First-principles data

r2SCAN+D3(BJ) run on monoclinic HfPtSe8Zr2 (P2/m), As_Se (next to 2 Pt and 1 Zr), sublattice concentration 1/16 finished: energy of substitution = 1.1 eV
r2SCAN+D3(BJ) run on triclinic As3In6NP2 (P1), Se_As (site 1 of 3), sublattice concentration 1/12 (remark: doubtful) finished: energy of substitution = -0.8 eV
PET-OMAD-S (machine-learned potential) run on SrPdAgSi2 (I-4m2), Zr substituting for Sr, 1 in 5 finished: energy of substitution = 0.2 eV
r2SCAN run on monoclinic HfO5W (Cc), Ta_W, sublattice concentration 1/4 (remark: doubtful) finished: energy of substitution = -0.9 eV
MS0 run on hexagonal AlN2RuTi4 (P-6m2), Ir_Ru, sublattice concentration 1/4 (remark: doubtful: it includes the strain energy of another functional's geometry) finished: energy of substitution = -0.7 eV
r2SCAN-L run on RbPO3 (P21/c), Cs substituting for Rb, 1 in 8 (remark: doubtful: it includes the strain energy of another functional's geometry) finished: energy of substitution = 0.0 eV
HSE06 run on BaCu2Si (R-3m), Li substituting for Cu, 1 in 16 (remark: doubtful: it includes the strain energy of another functional's geometry) finished: energy of substitution = -0.1 eV
PET-MAD-S 1.6 (machine-learned potential) run on orthorhombic B2GaInP4 (Amm2), Pb_In, sublattice concentration 1/4 finished: energy of substitution = 1.6 eV